Simulation summary

At the r2SCAN+U level, Mn2CrO4 [C2/c] shows an energy above the ground-state hull of 7 meV per atom and a ρ_calc of 4.88 g/cc.